Simulation summary

Calculations on Br1 F3 K2 Pd1 in Pma2 with r2SCAN+rVV10 yield an atomic volume of 20.6 Å³/atom.
With r2SCAN+rVV10, we obtain for Br3 Cs1 Sr1 in P4/mbm a calculated VBM–CBM gap of 5.07 eV.
Calculations on Ba1 O1 Si1 Te2 in P212121 with HSE06+D3 yield a calculated min. direct gap of 2.68 eV and a theoretical density of 5.33 g cm⁻³.
With r2SCAN+rVV10, we obtain for Br2 P2 Ti1 Zr2 in R-3m a formation energy per atom of -1.43 eV per atom.